At the r2SCAN ΔSCF level, a Zn atom (neighbours O at 1.86 and 1.97 Å; H at 1.57 Å; nearest metal Ga at 2.99 Å; 1.57 Å from the defect) at an O vacancy holding one H (charge -1; as H on metal; the missing O was bonded to 1 In and 2 Zn; nearest metals In at 1.7 Å, Zn at 1.8 Å, Zn at 1.9 Å, Zn at 2.5 Å and Zn at 3.2 Å) in amorphous InGaZnO4 of low density (5.24 g/cm³) (remark: not checked against measurements; a learned potential made the glass; metals trap two of the electrons, and in HSE06 such forms are almost never as stable as charge +1; without the cell's charged background, about 0.2 eV higher per unit of positive charge) shows a XPS chemical shift ΔEb of the Zn 2p level relative to its mean in the defect-free film of 0.57 eV.
According to LAK ΔSCF on r2SCAN geometries, a Zn atom (neighbours O at 1.89, 1.99 and 2.08 Å; H at 1.56 Å; nearest metal Zn at 2.80 Å; 1.56 Å from the defect) at an O vacancy holding one H (charge -1; as H on metal; the missing O was bonded to 4 Zn; nearest metals Zn at 1.7 Å, Zn at 2.1 Å, Zn at 2.2 Å, Zn at 2.7 Å and Ga at 3.1 Å) in amorphous Ga-Zn oxide (Ga:Zn = 1:5) (remark: not checked against measurements; a learned potential made the glass; it may ionize in a larger cell; metals trap two of the electrons, and in HSE06 such forms are almost never as stable as charge +1; without the cell's charged background, about 0.2 eV higher per unit of positive charge) has a XPS chemical shift ΔEb of the Zn 2p level relative to its mean in the defect-free film of -0.31 eV.
At the HSE06 ΔSCF on r2SCAN geometries level, a Zn atom (with a share of the trapped electrons; neighbours O at 1.93 and 2.04 Å; nearest metal Zn at 2.48 Å; 2.03 Å from the defect) at an O vacancy holding one H (charge -1; as H on metal; the missing O was bonded to 1 In and 3 Zn; nearest metals Zn at 1.9 Å, Zn at 2.0 Å, Zn at 2.1 Å, In at 2.1 Å and Zn at 3.0 Å) in non-crystalline In-Zn oxide of metal composition In:Zn = 1:3 (remark: not checked against measurements; a learned potential made the glass; it may ionize in a larger cell; metals trap two of the electrons, and in HSE06 such forms are almost never as stable as charge +1; without the cell's charged background, about 0.2 eV higher per unit of positive charge) shows a XPS chemical shift ΔEb of the Zn 2p level relative to its mean in the defect-free film of 0.41 eV.
According to PBEsol ΔSCF on r2SCAN geometries, Nb replacing Zn in wurtzite ZnO in P6₃mc, hexagonal (charge +3, atom: Zn with 3 O at 1.90 Å, 5.4 Å from the defect) (remark: such values missed their lab check, which had only other elements) has a Zn 2p XPS chemical shift relative to the defect-free host of 1.56 eV.
According to r2SCAN ΔSCF on HSE06 geometries, a Zn atom (bonded to 3 O at 1.92 to 2.12 Å and 1 Cl at 2.36 Å; bonded to the added Cl; 0.2 Å into the amorphous InGa3Zn2O8 from the interface) at an O vacancy with added Cl (charge +1; 0.8 Å into the amorphous InGa3Zn2O8 from the interface) in a stack of amorphous Al2O3 on amorphous InGa3Zn2O8 (remark: atoms' shifts narrowly missed their lab check; one small model of the interface) has a Zn 2p BE shift vs. the same atom without the defect of 0.76 eV.
According to r2SCAN ΔSCF, a Zn atom (neighbours O at 1.80, 1.87 and 1.97 Å; nearest metal In at 2.99 Å) in amorphous 4:2:3 indium-gallium-zinc oxide (no defects, quench #1) (remark: not checked against measurements; a learned potential made the glass) has a XPS chemical shift ΔEb of the Zn 2p level relative to its mean in the defect-free film of 0.82 eV.
According to r2SCAN ΔSCF, the nearest metal to an H on metal at interstitial H (charge -1) in non-crystalline Ga-Zn oxide of metal composition Ga:Zn = 1:1 (remark: not checked against measurements; a learned potential made the glass; without the cell's charged background, about 0.2 eV higher per unit of positive charge; some sites include a lasting rearrangement of the glass; most sites probably have a lower form) has a site-averaged Zn 2p CLS (6 Zn sites, site BE minus mean Zn BE in the defect-free film) of -0.03 eV, a Zn 2p XPS binding-energy shift from the element's average in the defect-free film (lowest of 6 sites occupied by Zn) of -0.52 eV and a Zn 2p core-level binding energy shift relative to the Zn average in the defect-free film (maximum over 6 sites where the atom is Zn) of 0.40 eV.
At the HSE06 ΔSCF on r2SCAN geometries level, a Zn atom (neighbours O at 1.95, 1.96 and 2.00 Å; H at 1.58 Å; nearest metal Zn at 2.81 Å; 1.58 Å from the defect) at an O vacancy holding one H (charge -1; as H on metal; the missing O was bonded to 4 Zn; nearest metals Zn at 1.5 Å, Zn at 1.7 Å, In at 2.1 Å, Zn at 2.7 Å and Zn at 3.3 Å) in amorphous 1:1:4 indium-gallium-zinc oxide (remark: not checked against measurements; a learned potential made the glass; it may ionize in a larger cell; metals trap two of the electrons, and in HSE06 such forms are almost never as stable as charge +1; without the cell's charged background, about 0.2 eV higher per unit of positive charge) shows a XPS chemical shift ΔEb of the Zn 2p level relative to its mean in the defect-free film of -0.14 eV.
According to PBEsol ΔSCF on HSE06 geometries, a Zn atom (bonded to 5 O at 1.95 to 2.21 Å; 5.3 Å into the amorphous InGaZn4O7 from the interface) in a stack of a-Al₂O₃/a-InGaZn₄O₇ stack (remark: atoms' shifts narrowly missed their lab check; one small model of the interface) has a Zn 2p binding energy shift relative to the average inside the amorphous InGaZn₄O₇ of -0.12 eV, an initial-state shift ΔEB of the Zn 2p level relative to its mean in the interior of the amorphous InGaZn₄O₇ of -0.20 eV and a screening contribution to the Zn 2p binding energy shift relative to the average in the amorphous InGaZn₄O₇ interior of 0.08 eV.
According to LAK ΔSCF on r2SCAN geometries, a Zn atom (with a share of the trapped electrons; neighbours O at 1.90, 1.93 and 2.05 Å; nearest metal In at 2.64 Å; 4.1 Å from the defect) at interstitial H (charge -1; as a hydroxyl; nearest metals Zn at 2.1 Å, In at 2.4 Å, Zn at 2.5 Å, Zn at 2.6 Å and Zn at 2.9 Å) in amorphous 5:1:6 indium-gallium-zinc oxide (remark: not checked against measurements; a learned potential made the glass; the structure isn't a minimum in HSE06; it may ionize in a larger cell; metals trap two of the electrons, and in HSE06 such forms are almost never as stable as charge +1; includes a lasting rearrangement of the glass; without the cell's charged background, about 0.2 eV higher per unit of positive charge) has a XPS chemical shift ΔEb of the Zn 2p level relative to its mean in the defect-free film of -0.42 eV.
According to r2SCAN ΔSCF, a Zn atom (neighbours O at 1.89, 1.95, 1.98 and 2.22 Å; nearest metal In at 3.14 Å) in amorphous In-Ga-Zn oxide (In:Ga:Zn = 2:2:1) (defect-free, quenched sample 2) (remark: not checked against measurements; a learned potential made the glass) has a XPS chemical shift ΔEb of the Zn 2p level relative to its mean in the defect-free film of -0.18 eV.
At the r2SCAN ΔSCF level, a Zn atom (neighbours O at 1.95, 1.99 and 2.05 Å; H at 1.64 Å; nearest metal In at 2.87 Å; 1.64 Å from the defect) at interstitial H (charge -1; as H on metal; nearest metals Zn at 1.6 Å, In at 2.1 Å, In at 2.3 Å, Zn at 2.6 Å and Zn at 3.1 Å) in non-crystalline In-Zn oxide of metal composition In:Zn = 1:1 (remark: not checked against measurements; a learned potential made the glass; usually not the lowest form at this charge; includes a lasting rearrangement of the glass; without the cell's charged background, about 0.2 eV higher per unit of positive charge) shows a XPS chemical shift ΔEb of the Zn 2p level relative to its mean in the defect-free film of 0.43 eV.
According to HSE06 ΔSCF on r2SCAN geometries, a Zn atom (neighbours O at 1.90, 1.95, 1.97 and 2.10 Å; nearest metal Zn at 2.75 Å) in amorphous 1:3:6 indium-gallium-zinc oxide (no defects, quench #2) (remark: not checked against measurements; a learned potential made the glass) has a XPS chemical shift ΔEb of the Zn 2p level relative to its mean in the defect-free film of 0.01 eV.